First-principles data

Calculations on YbAl2Si2 (P-3m1) with r²SCAN yield a volume of 20 Å³ per atom.
With r2SCAN with spin–orbit coupling, we obtain for electron transport in ZnWN₂ (P6₃mc) (remark: The undoped crystal's own electrons and holes change the coefficient by 10 μV/K or more up to 10²⁰ per cm³ at 300 K, up to 10²⁰ at 600 K and up to 10²⁰ at 900 K, and the second set's often at heavier doping and lower temperature too. Those values hang on the overlap, and on giving electrons and holes the same relaxation time. r2SCAN can close a real gap. HSE06 gives these bands a gap of 0.35 eV) a highest power factor over relaxation time (with a coefficient of at least 100 microvolt per K, 300 K) of 15 ×10¹⁰ W/(m K² s).
With r²SCAN, we obtain for Ca3InP3 (Pnma) (at 300 K) a median speed (heat carriers along the best direction) of 2.0 km/s and a median lifetime (heat carriers along the best direction) of 7.2 ps.
With r2SCAN+U, we obtain for Li₂NiO₃ (C2/m) (absolute temperature 600 K) a frequency below which heat is carried in 100 nm grains (50%) of 145 cm-1 and a frequency below which heat is carried in 100 nm grains (90%) of 397 cm-1.
With r²SCAN, we obtain for SnGeMoO₆ (P4₂nm) a mean on site force constant (Sn) of 406 N/m, a mean on site force constant (Ge) of 348 N/m, a mean on site force constant (Mo) of 455 N/m and a mean on site force constant (O) of 238 N/m.
Calculations on valence-band holes in As₈Te₉ (R3̄m) with r2SCAN with spin–orbit coupling (remark: The undoped crystal's own electrons and holes change the coefficient by 10 μV/K or more up to 10¹⁹ per cm³ at 300 K, up to 10²⁰ at 600 K and up to 10²⁰ at 900 K, and the second set's often at heavier doping and lower temperature too. Those values, of which some even have their sign reversed, hang on the overlap, and on giving electrons and holes the same relaxation time. r2SCAN can close a real gap. HSE06 gives these bands no gap) yield a Seebeck coefficient at 300 K (doping 1e+18 per cm³) of -20 μV/K, a Seebeck coefficient at 300 K (doping 1e+19 per cm³) of 19 μV/K, a Seebeck coefficient at 300 K (doping 1e+20 per cm³) of 81 μV/K and a Seebeck coefficient at 300 K (doping 1e+21 per cm³) of 40 μV/K.
Calculations on CuBSe₂ (C2/m) (absolute temperature 600 K) with r²SCAN (remark: metallic, and in good metals electrons carry most of the heat; the lattice part leaves out scattering by electrons, so may be too high) yield a lattice thermal conductivity within one 100 nm grain (a) of 0.97 W/(m K), a lattice thermal conductivity within one 100 nm grain (b) of 0.63 W/(m K) and a lattice thermal conductivity within one 100 nm grain (c) of 1.2 W/(m K).
Calculations on Cu₂Al₂Te₃S (C2) with r2SCAN+rVV10 and r2SCAN (remark: signs depend on the cell's orientation) yield a piezoelectric stress coefficient (e14) of -0.03 C/m², a piezoelectric stress coefficient (e16) of 0.02 C/m², a piezoelectric stress coefficient (e21) of 0.03 C/m², a piezoelectric stress coefficient (e22) of 0.08 C/m², a piezoelectric stress coefficient (e23) of 0.06 C/m² and a piezoelectric stress coefficient (e25) of -0.02 C/m².